| compound | space group | case | theory | remark | result | lab value |
|---|---|---|---|---|---|---|
| Rh3Si | I4/mcm | (101) surface, 4.3 Å film | r²SCAN | - | mean distance to the closest neighbouring atom 2.370 Å; geometric slab thickness excluding atomic radii 2.442 Å; minimum interatomic distance 2.336 Å | - |
| Mg<sub>3</sub>Sn<sub>2</sub>ZnO<sub>6</sub> | Pm | - | RS-DDH | - | calculated max. energy gap near E<sub>F</sub> 3.310 eV; calculated HOMO-LUMO gap 3.310 eV | - |
| Zr<sub>2</sub>RuGe<sub>2</sub>(100) surface | P4/mbm | 16.1 Å thick | r2SCAN+D3(BJ) | - | surface energy 2.4 J/m² | - |
| Co<sub>3</sub>Ga<sub>4</sub>(0001) surface | R-3m | 19.2 Å thick | HSE | - | calculated band gap 0.0 eV | - |
| mercury selenide | Pnma | 2D slab, 3-layer | HISS | - | calculated band gap 1.4 eV | bulk HgSe (F-43m): band gap = 0.0 eV (zero-gap material) |
| Y<sub>5</sub>MoWS<sub>12</sub> | C2 | - | PET-OMat-S (machine-learned potential) | - | polycrystalline shear modulus in the Voigt-Reuss-Hill approximation 26.35 GPa; Young's modulus E in the Hill approximation 70.79 GPa; maximum zone-centre phonon frequency ω<sub>max</sub> of the modelled cell 449.5 1/cm; energy relative to the composition-weighted average of Y<sub>5</sub>Mo<sub>2</sub>S<sub>12</sub> and Y<sub>5</sub>W<sub>2</sub>S<sub>12</sub> in their C2/m forms -1.440 meV per atom; ν (Hill average) 0.343; longitudinal wave speed c<sub>L</sub> in a polycrystal 5.104 km/s | - |
| Au<sub>2</sub>Sn<sub>3</sub> | P6<sub>3</sub>/mmc | point defect V<sub>Au</sub><sup>0</sup>, in the tin-rich limit, using a cell of 40 atoms | r²SCAN | - | formation enthalpy 0.5 eV | - |
| Zr<sub>2</sub>AuAl<sub>2</sub> | P4/mbm | - | r2SCAN+SOC | doubtful: it includes the strain energy of another functional's geometry | formation energy -0.7 eV atom⁻¹ | - |
| Ti3MnFe2 | P4/mmm | neutral Mn-on-Fe antisite, 24-atom cell | GGA-PBEsol | - | average displacement of first-nearest-neighbor atoms away from the defect site -0.006 Å; largest displacement magnitude among host-lattice atoms 0.009 Å | - |
| Fe3O4 | Amm2 | Ga substituting for Fe (site 1 of 2), 1 in 18 | HSE | doubtful: the cell isn't fully relaxed | density of states within about 0.4 eV of the Fermi energy 0.002 states/eV per atom; net μ<sub>spin</sub> per cell 5 μ_B; maximum local spin moment 4.109 μ_B | - |
| AgZn<sub>2</sub>GaS<sub>4</sub> | - | (100) thin film, ~11 Å thick ({110} of the parent tetragonal lattice), outermost S replaced by Se | HISS+SOC | - | calculated minimum direct band gap 2.775 eV | - |
| manganese tetraboride(010) surface | Pnnm | 13.3 Å thick | r²SCAN | - | calculated band gap 0.0 eV | - |
| ZrNbSi2As2 | P4mm | Hf substituting for Zr, 1 in 4 | HSE | - | density of states within about 0.4 eV of the Fermi energy 0.218 states/eV per atom | - |
| Sr<sub>2</sub>CaTaO<sub>6</sub> | C2/m | - | GGA-PBEsol | - | mean atomic volume 14 Å3/atom | - |
| PtVMoSe<sub>6</sub> | Cm | - | rVV10 | - | density of states within about 0.2 eV of the Fermi energy 0.344 states/eV per atom | - |
| Au<sub>2</sub>In(101) surface | I4/mcm | 6.8 Å thick | DFT-LDA | - | density of states within about 0.2 eV of the Fermi energy 0.255 states/eV per atom | - |
| Ti3Te | - | (111) film, about 7 Å thick, with Sn for the outermost Ti | WC | - | E<sub>vac</sub> − E<sub>F</sub> 3.9 eV | - |
| Co<sub>2</sub>AsTe<sub>2</sub> | P6<sub>3</sub>/mmc | 2D slab, 3-layer | HSE03 | doubtful | E<sub>vac</sub> − E<sub>F</sub> 5.0 eV | - |
| Sc<sub>2</sub>HfN<sub>3</sub> | P-3m1 | point defect C<sub>N</sub> (next to 3 Hf and 3 Sc), 1 in every 12 substituted | DFT-LDA | doubtful: it includes the strain energy of another functional's geometry | substitutional energy 2.9 eV | - |
| Ti<sub>3</sub>Ru<sub>4</sub>Al(100) surface | I4/mmm | 4.3 Å thick | r2SCAN+D3(BJ)-ATM | - | surface energy 2.9 J/m² | - |
| HfZrCN(11-20) surface | P3m1 | 6.4 Å thick | r2SCAN+SOC | - | density of states within about 0.2 eV of the Fermi energy 0.377 states/eV per atom | - |
| Mo<sub>5</sub>Ag<sub>2</sub> | I4/mmm | - | r2SCAN+SOC | - | density of states within about 0.4 eV of the Fermi energy 0.784 states/eV per atom | - |
| beta-tellurium trioxide | - | point defect Ca<sub>Te</sub>, 1 in every 8 substituted | optB88-vdW | - | net μ<sub>spin</sub> per cell 4 μ_B; maximum local spin moment 0.364 μ_B | - |
| Mg<sub>6</sub>La<sub>2</sub>Ge<sub>3</sub>(10-10) surface | P-62m | 14.2 Å thick | r²SCAN | - | surface energy 1.0 J/m² | - |